HSE06 predicts that Al on Si's site next to Pt on Si's site in diamond cubic Si in Fd-3m (net spin 0 μB at charge +1 and 1 μB at charge 0) (remark: such values missed their lab check) has an emission linewidth at 0 K for electron capture by the +1 charge state of 0.10 eV and a free-to-bound emission linewidth at 0 K (hole capture in charge state 0) of 0.09 eV.